Q: What does optB88-vdW//r2SCAN+rVV10 give for MoCl5 adsorbed on a full inhibitor layer of aniline (bound by aniline → C6H6N* + ½ H2; 4.0 per nm²) on Ru(0001) with a (2×2) overlayer of 0.25 ML O in hcp hollow sites (in-plane cell area 1.76 nm²) (remark: not checked against measurements; the adsorbed precursor is ionized, so this holds only at about one per cell)?
A: The molecular adsorption energy (negative if bound) is -1.56 eV.

Q: What does HSE06-D3(BJ)//r2SCAN+rVV10 give for the reaction O-H* + Hf(NMe2)4 → O-Hf(NMe2)3* + HNMe2 (Hf(NMe2)4 = tetrakis(dimethylamido)hafnium) at a full inhibitor layer of imidazole (bound by imidazole + OH* → C3H3N2* + H2O; 3.3 per nm²) on amorphous HfO2 with 6.7 OH per nm² (1.19 nm² cell) (remark: not checked against measurements; one patch of a glass that a learned potential made)?
A: The transition-state energy (relative to the separated reactants) is -1.33 eV, the shift of the transition-state energy by the inhibitor (inhibited less uninhibited surface, each at its best site) is 0.72 eV, the reaction energy (from the separated reactants to the adsorbed products) is -1.91 eV and the reaction energy (from the separated reactants to the separated products) is -2.26 eV.

Q: What does HSE06-D3(BJ)//r2SCAN+rVV10 give for Si(NCO)4 adsorbed on amorphous SiO2 with a methylated surface, used as a model of SiOCH, having 2.8 Si-CH3 and 1.4 OH per square nanometer (in-plane cell area 1.45 nm²) (remark: not checked against measurements; one patch of a glass that a learned potential made; the slab may have a lower form)?
A: The molecular adsorption energy (negative if bound) is -0.95 eV.

Q: What does transition-state theory on optB88-vdW//r2SCAN+rVV10 give for the reaction Mo(CO)6 → Mo(CO)5* + CO* at a full inhibitor layer of 1,3-dimethylimidazol-2-ylidene (bound by IMe → C5H7N2* + ½ H2; 3.4 per nm²), less one molecule per cell, on bare TiN(100) (1.78 nm² cell, gas at 10 Pa) (remark: not checked against measurements; from a constrained structure, not a true saddle; with estimated vibrations)?
A: The Arrhenius activation energy of the reaction from the adsorbed state (250 °C) is 0.90 eV, the log10 of the rate constant of the reaction from the adsorbed state in s⁻¹ (250 °C) is 4.4, the log10 of the reverse rate constant in s⁻¹ (250 °C) is 6.7 and the log10 of the forward rate per site in s⁻¹, ignoring the reverse reaction (250 °C) is 0.2.

Task: estimate the transition-state theory on rev-vdW-DF2//r2SCAN+rVV10 result for the reaction [C4H9S]* + Al(iBu)3 → iBu* + [C4H9S]Al(iBu)2 (Al(iBu)3 = triisobutylaluminium) at a full inhibitor layer of butanethiol (bound by BuSH → C4H9S* + ½ H2; 6.1 per nm²) on clean (110) facet of W (1.48 nm² supercell, gas pressure 10 Pa) (remark: not checked against measurements; an inhibitor lifts off the surface, over an unknown barrier; from a constrained structure, not a true saddle; the final products' energy is unknown; with estimated vibrations).
Answer: log10 of the net rate per site in s⁻¹, ignoring competing reactions (150 °C) -67.9, log10 of the net rate per site in s⁻¹, ignoring competing reactions (250 °C) -55.7 and log10 of the net rate per site in s⁻¹, ignoring competing reactions (350 °C) -47.3